Calculated properties

crystal; space group; theory; remark; m_e* [m_e]
LuMoN3; Ama2; BEEF-vdW; doubtful; 1.11